DFT results

Compound	System	Theory	Remark	Binding energy (positive if bound) relative to interstitial H 5.8 Å into the amorphous InGaZnO4 (Fermi level at the VBM of amorphous InGaZnO4) [eV]	Binding energy (positive if bound) relative to interstitial H 5.8 Å into the amorphous InGaZnO4 (Fermi level at mid-gap of amorphous InGaZnO4) [eV]	Binding energy (positive if bound) relative to interstitial H 5.8 Å into the amorphous InGaZnO4 (Fermi level at the CBM of amorphous InGaZnO4) [eV]
Sn on Ga's site with added H near the interface of amorphous HfO2 on amorphous InGaZnO4	2.4 Å into the amorphous InGaZnO4 from interface 2	r2SCAN	one site in one model; not checked against measurements	-0.41	-0.41	-0.41